Calculated properties

According to PBE, the (110) surface of InGaN2 (space group I-42d) (5.1 Å film) has an ionization energy of 5.17 eV.
At the optB86b-vdW level, selenium replacing tellurium in SnSiTe (space group P4/nmm) (1 in 8) shows a density of states within about 0.4 eV of the Fermi level of 0.404 states/eV per atom.
According to PBEsol, a (110)-oriented surface of VTiN$_{2}$ (space group P4/mmm) (4.1 Å film) has a mean distance to the nearest neighbour of 2.019 Å, a distance between the film's outermost nuclei of 2.221 Å and a shortest distance between two atoms of 1.983 Å.
According to PBEsol, a (11$\bar{2}$0)-oriented surface of SnIn$_{3}$Au$_{2}$ (space group R3m) (4.6 Å film) has a mean distance to the nearest neighbour of 2.814 Å, a distance between the film's outermost nuclei of 2.602 Å and a shortest distance between two atoms of 2.799 Å.
According to PBEsol, SnMg$_{14}$Sb (space group Amm2) has a lattice constant a of 10.08 Å, a lattice constant b of 6.797 Å and a lattice constant c of 10.63 Å.
According to PBE, a neutral silicon vacancy (site 2 of 2) in Ge$_{5}$Si (space group R3) (24-atom cell) has a calculated gap between filled and empty levels of 0.000 eV.
According to PBE, nitrogen replacing sulfur (site 3 of 5) in Hg$_{5}$CdS$_{5}$Se (space group P3m1) (1 in 15) has a calculated gap between filled and empty levels of 0.000 eV.
At the PBEsol level, a 2D sheet of HfTaS2Se2 (space group Pm, no. 6) (thickness of 2 layers) (remark: doubtful) shows a work function of 5.15 eV.
According to PBE, In$_{2}$Ba$_{3}$O$_{6}$ (space group I4/mmm) (remark: doubtful: it includes the strain energy of another functional's geometry) has a formation energy of -2.23 eV per atom.
According to PBEsol, HfZrAl6 (space group Cmcm) (remark: doubtful: it relaxed to a cell whose proportions differ from the given one's by over 8%) has a density of states within about 0.4 eV of the Fermi level of 0.293 states/eV per atom and an energy of mixing from ZrAl3 and HfAl3 in the Fmmm structure of -0.005 meV/atom.
At the PBEsol level, a (001) slab of In (about 14 Å thick) shows a calculated band gap of 0.00 eV.
At the optB88-vdW level, TiF$_{2}$Cl$_{2}$ (space group Cmmm) shows a volume of 22.8 Å³ per atom.
At the PBEsol level, a (11$\bar{2}$0)-oriented surface of V$_{2}$CO (space group R$\bar{3}$m) (5.9 Å film) shows a density of states within about 0.2 eV of the Fermi level of 0.693 states/eV per atom.
At the r2SCAN level, VWC$_{2}$ (space group Pmm2) shows a lattice constant a of 2.766 Å, a lattice constant b of 2.875 Å and a lattice constant c of 4.972 Å.
At the PET-MAD-S 1.6 (machine-learned potential) level, a (010)-oriented surface of Ta$_{3}$CN$_{2}$ (space group Amm2) (18.3 Å film) shows a surface energy of 3.06 J/m².
According to BLYP, a (010)-oriented surface of WCoP (space group Pnma) (3.7 Å film) has a work function of 3.94 eV.